First-principles data

Within RPBE, an ordered alloy with Mg on 1 of 8 Al sites in AlN in P63mc (wurtzite structure, neutral Al7MgN8 cell of symmetry P3m1, in shear on (10-10) along [-12-10], other stresses relaxed) is found to have a true shear stress (at 21% shear strain) of 13.5 GPa and a true shear stress (at 24.5% shear strain) of 13.0 GPa.

Within r²SCAN, gallium(III) nitride in P6₃mc (wurtzite phase, under pure shear stress on the (0001) plane in the [1-100] direction) is found to have a true shear stress (at 1.4% shear strain) of 1.34 GPa, a true shear stress (at 3.5% shear strain) of 3.36 GPa, a true shear stress (at 7% shear strain) of 6.64 GPa, a true shear stress (at 10.5% shear strain) of 9.74 GPa, a true shear stress (at 14% shear strain) of 12.5 GPa and a true shear stress (at 17.5% shear strain) of 15.0 GPa.

Within r²SCAN, calcium fluoride in Fm-3m (C1 fluorite lattice, fully relaxed shear along [100] on the (001) plane) is found to have a true shear stress (at 21% shear strain) of 7.27 GPa.

molybdenum disilicide in I4/mmm (C11b structure, (011)[100] shear, all other stress components relaxed) was studied in RPBE, where its true shear stress (at 1.4% shear strain) equals 2.58 GPa, its true shear stress (at 3.5% shear strain) equals 6.42 GPa, its true shear stress (at 7% shear strain) equals 12.5 GPa, its true shear stress (at 10.5% shear strain) equals 18.1 GPa and its true shear stress (at 14% shear strain) equals 22.4 GPa.

palladium in Fm-3m (pure shear stress on the (111) plane in the [11-2] direction) was studied in GGA-PBEsol, where its true shear stress (at 21% shear strain) equals 2.29 GPa and its true shear stress (at 24.5% shear strain) equals 1.86 GPa.

germanium in Fd-3m (pure shear stress on the (001) plane in the [100] direction) was studied in r²SCAN, where its true shear stress (at 21% shear strain) equals 10.5 GPa, its true shear stress (at 23.6% shear strain) equals 10.8 GPa, its true shear stress (at 24.5% shear strain) equals 10.7 GPa, its true shear stress (at 26.2% shear strain) equals 10.5 GPa and its true shear stress (at 28% shear strain) equals 9.93 GPa.

Within RPBE, nickel monoaluminide in Pm-3m (pure shear stress on the (110) plane in the [1-11] direction) is found to have a true shear stress (at 38.5% shear strain) of 7.66 GPa.

Within GGA-PBEsol, NbN in Fm-3m (in shear on (001) along [110], other stresses relaxed) (remark: in r2SCAN the structure is unstable, or nearly so, even before it's strained) is found to have a true shear stress (at 38.5% shear strain) of 28.4 GPa, a true shear stress (at 42% shear strain) of 30.0 GPa and a true shear stress (at 45.5% shear strain) of 29.7 GPa.

Within RPBE, silicon in Fd-3m (pure shear stress on the (110) plane in the [001] direction) is found to have a true shear stress (at 21% shear strain) of 14.3 GPa, a true shear stress (at 24.5% shear strain) of 15.7 GPa, a true shear stress (at 28% shear strain) of 16.4 GPa, a true shear stress (at 31.5% shear strain) of 16.1 GPa and a true shear stress (at 35% shear strain) of 14.4 GPa.

Within r²SCAN, aluminum in Fm-3m (constant hydrostatic P = −2 GPa, (111)[11-2] shear, other σ_ij relaxed, stress and strain referenced to the state under P alone) is found to have a true shear stress (at 1.4% shear strain) of 0.50 GPa, a true shear stress (at 3.5% shear strain) of 1.23 GPa, a true shear stress (at 7% shear strain) of 2.36 GPa, a true shear stress (at 10.5% shear strain) of 3.07 GPa and a true shear stress (at 14% shear strain) of 3.51 GPa.

RuAl in Pm-3m (in shear on (001) along [100], other stresses relaxed) was studied in GGA-PBEsol, where its true shear stress (at 1.4% shear strain) equals 1.88 GPa, its true shear stress (at 3.5% shear strain) equals 4.70 GPa, its true shear stress (at 7% shear strain) equals 9.25 GPa, its true shear stress (at 10.5% shear strain) equals 13.4 GPa and its true shear stress (at 14% shear strain) equals 17.0 GPa.

Within r²SCAN, boron arsenide in F-43m (pure shear stress on the (111) plane in the [-1-12] direction) is found to have a true shear stress (at 1.4% shear strain) of 1.75 GPa, a true shear stress (at 3.5% shear strain) of 4.46 GPa, a true shear stress (at 7% shear strain) of 9.18 GPa, a true shear stress (at 10.5% shear strain) of 14.1 GPa, a true shear stress (at 14% shear strain) of 18.9 GPa and a true shear stress (at 17.5% shear strain) of 23.6 GPa.

Within RPBE, nickel in Fm-3m (pure shear stress on the (110) plane in the [1-10] direction) is found to have a true shear stress (at 19.2% shear strain) of 6.16 GPa and a true shear stress (at 21% shear strain) of 5.87 GPa.

Within RPBE, molybdenum in Im-3m (pure shear stress on the (001) plane in the [100] direction) is found to have a true shear stress (at 1.4% shear strain) of 1.34 GPa, a true shear stress (at 3.5% shear strain) of 3.39 GPa, a true shear stress (at 7% shear strain) of 6.83 GPa, a true shear stress (at 10.5% shear strain) of 10.2 GPa, a true shear stress (at 14% shear strain) of 13.6 GPa and a true shear stress (at 17.5% shear strain) of 16.5 GPa.

Rh in Fm-3m (under a constant hydrostatic tension of 2 GPa, in shear on (111) along [11-2], other stresses relaxed, stress and strain counted from the hydrostatic state) was studied in GGA-PBEsol, where its true shear stress (at 15.6% shear strain) equals 13.5 GPa, its true shear stress (at 17.5% shear strain) equals 13.3 GPa and its true shear stress (at 21% shear strain) equals 11.4 GPa.

Within RPBE, Ti in P63/mmc (in shear on (0001) along [2-1-10], other stresses relaxed) (remark: in r2SCAN the structure is unstable, or nearly so, even before it's strained; sensitive to the electronic smearing) is found to have a true shear stress (at 19.2% shear strain) of 5.37 GPa and a true shear stress (at 21% shear strain) of 5.14 GPa.